According to r2SCAN, the (100) surface of Cs2AuBr7 [I4/mmm] (15.9 Å film) has a calculated band gap of 1.3 eV.
According to HISS+SOC, rhombohedral BaSrF₂ [R3̄m] has a calculated band gap of 0.0 eV.
At the LDA level, tetragonal Mo₅Ir₄Ni(101) surface [P4/mmm] (10.8 Å thick layer) shows a calculated band gap of 0.0 eV.
At the rev-vdW-DF2 level, a sheet of FeCoPI [Pmm2] (3 layers) shows a calculated band gap of 0.0 eV.
At the HSE06 level, the (110) surface of LaY3In2 [Pmc21] (4.7 Å film) shows a calculated band gap of 0.0 eV.
According to PBEsol, rhombohedral In₂Ga₂N₃As(112̄0) surface [R3m] (5.3 Å thick layer) has a calculated band gap of 0.3 eV.
At the WC level, monoclinic LiMnF₄(110) surface [P2₁/c] (8.5 Å thick layer) shows a calculated band gap of 1.3 eV.
At the r²SCAN+D3(BJ) level, tetragonal CsK₂AsO₄(100) surface [I4̄2m] (6.4 Å thick layer) shows a calculated band gap of 3.6 eV.
According to HSE06, the (11-20) surface of Sr2CuGa [R3m] (8.7 Å film) has a calculated band gap of 0.0 eV.
According to HSE06, hexagonal Cu₇Zn₂(101̄0) surface [P6̄2m] (12.0 Å thick layer) has a calculated band gap of 0.0 eV.
At the AM05 level, Rb2TeBrCl3I2 [Cm] shows a calculated band gap of 1.9 eV.
According to HSE12, a (110) film of HfFeRhAl (about 9 Å thick, with Ga for the outermost Al) has a calculated band gap of 0.0 eV.